Pt3AuSb8(0001) surface in R-3, 3.8-Å-thick slab | DFT-r2SCAN | workfunction: 4.36 eV